Compound & Symmetry & System & Method & Remark & Result \\
\hline
rhombohedral TiGaF6 & R-3 & - & r2SCAN+rVV10 & doubtful: the run may have ended in a false, metastable or unconverged electronic or spin state & density of states within about 0.4 eV of the Fermi level 0.353 states/eV per atom \\
hexagonal Ta2CN (11-20) & P-6m2 & film 5.9 angstroms in thickness & hybrid DFT (HSE06) & - & density of states within about 0.2 eV of the Fermi level 0.421 states/eV per atom \\